Within LDA, CsCrAs2S7 [C2, monoclinic] (remark: not the ground state) is found to have a largest spin moment on one atom of 2.873 μB. Within PBEsol, iridium gold sulfide (IrAuS4) [P2/m, monoclinic] is found to have a volume of 18.2 Å³/atom.